{"compound": "AgTaO3 (silver tantalate)", "space_group": "R-3c", "method": "r2SCAN+rVV10", "net spin moment [μB per atom]": 0.0}